Computed values

1. subsurface O interstitial in Rh(111), the most weakly bound atom of an adsorbed layer of 14.2 O atoms/nm² (8 per cell), with the others left on the surface, most stable site 2.15 to 4.3 Å deep: BEEF-vdW on rescaled rev-vdW-DF2 geometries (remark: the same calculation in rev-vdW-DF2 missed its lab check on pure metals) energy relative to O on the surface 1.72 eV
2. O absorbed interstitially just under the Si-terminated IrSi(011) surface, axes b < a < c, the most weakly bound atom of an adsorbed layer of 10.2 O atoms/nm² (8 per cell), with the others left on the surface, most stable site 2.15 to 4.3 Å deep: r2SCAN+rVV10 on rescaled rev-vdW-DF2 geometries (remark: the same calculation in rev-vdW-DF2 missed its lab check on pure metals; the layer reconstructs the surface, and other reconstructions may be lower) energy relative to O on the surface 3.27 eV